DFT results

compound, space group, theory, result
MgBeAl4Si2N8, P1, r²SCAN, density 3.24 g/cm³; energy above competing phases 42 meV/atom; cohesive energy 5.69 eV/atom
YSe2F, P21/c, r2SCAN+rVV10, density 5.53 g/cm³; energy above competing phases 47 meV/atom; cohesive energy 5.05 eV/atom
Ta3V, "Pm, #6", r²SCAN, density 14.38 g/cm³; energy above competing phases 30 meV/atom; cohesive energy 7.16 eV/atom; states at Fermi level 0.76 per eV per atom
LiMn2Si, Fm-3m, r²SCAN, density 4.72 g/cm³; energy above competing phases 74 meV/atom; cohesive energy 3.40 eV/atom; states at Fermi level 0.30 per eV per atom
FeTi(BO3)2, "R-3, #148", r2SCAN+U, density 3.96 g/cm³
Fe2ScO2F5, P21/c, r2SCAN+U, density 3.87 g/cm³; energy above competing phases 58 meV/atom
Sr2ZnO2(SeO4), P21/c, r²SCAN, density 4.38 g/cm³; energy above competing phases 38 meV/atom; cohesive energy 4.47 eV/atom
BeMn3O4, I-42m, r2SCAN+U, density 4.39 g/cm³
NaTl3Lu2Mn2Sc2S10, P3m1, r²SCAN, density 5.45 g/cm³; energy above competing phases 10 meV/atom; cohesive energy 4.61 eV/atom
Ag2HfGeO5, "Pbcn, #60", r²SCAN, density 7.18 g/cm³; energy above competing phases 93 meV/atom; cohesive energy 5.20 eV/atom
La4Co3IO14, "P1, #1", r2SCAN+U, density 6.14 g/cm³; energy above competing phases 129 meV/atom
platinum digermanide (PtGe2), "Pnnm, #58", r²SCAN, density 10.64 g/cm³; cohesive energy 4.80 eV/atom; states at Fermi level 0.341 per eV per atom